DFT results

## Pb3HgZnS5 (lead mercury zinc sulfide) in No. 160
GW (G₀W₀@r2SCAN) results
calculated direct gap Eg,dir: 1.551 eV